Simulation summary

When MnIr₄Al₅ [P4/mmm, #123] is calculated with DFT-r2SCAN, the magnetic moment is 0.21 μB per atom.